In4As3Sb (P1), neutral As-on-Sb antisite, 32-atom cell by MS0 => calculated gap between filled and empty levels 0.000 eV
GeSi$_5$ (Pmn2$_1$), Ga at the Ge position, 1 in 4 by PBEsol => calculated gap between filled and empty levels 0.000 eV